First-principles data

We ran r²SCAN on NaAg₃ZrSe₂S₂ (space group Cmm2, no. 35) and found that its onset of strong absorption (10 per μm) is 2.970 eV, its reflectance at 589 nm is 21.98 %, its refractive index at 589 nm is 2.764, its extinction coefficient at 589 nm is 0.054, its refractive index at 193 nm is 1.881 and its extinction coefficient at 193 nm is 1.006.
We ran HSE06 on scheelite-type LuVO₄ (space group I4₁/a, no. 88) ([110] axis strained by +3%, remaining dimensions unchanged) and found that its onset of strong absorption (10 per μm) is 4.558 eV, its reflectance at 589 nm is 15.00 %, its refractive index at 589 nm is 2.264, its extinction coefficient at 589 nm is 0.000, its refractive index at 193 nm is 2.255 and its extinction coefficient at 193 nm is 1.112.
When NaLiRaSnS₄ (space group I4̄, no. 82) is calculated with HSE06, the onset of strong absorption (10 per μm) is 4.320 eV, the reflectance at 589 nm is 13.50 %, the refractive index at 589 nm is 2.162, the extinction coefficient at 589 nm is 0.000, the refractive index at 193 nm is 2.873 and the extinction coefficient at 193 nm is 1.261.
We ran r²SCAN on GaAl4P4As (space group R3m) and found that its onset of strong absorption (10 per μm) is 3.473 eV, its reflectance at 589 nm is 26.58 %, its refractive index at 589 nm is 3.129, its extinction coefficient at 589 nm is 0.000, its refractive index at 193 nm is 1.610 and its extinction coefficient at 193 nm is 3.007.